First-principles data

When trigonal Ga₃AsSb₂ (No. 156) (under +3% of biaxial strain in the (0001) plane ({111} on the underlying cubic axes)) is calculated with PBE+D3(BJ) (remark: doubtful), the DOS within ~0.4 eV of E_F is 0.051 states/eV per atom.